Calculated properties

At the r2SCAN+rVV10 level, monoclinic Rb₂CeTbSe₄ (P2/m, #10) (remark: 4f levels left out) shows a calculated bandgap energy of 0.86 eV.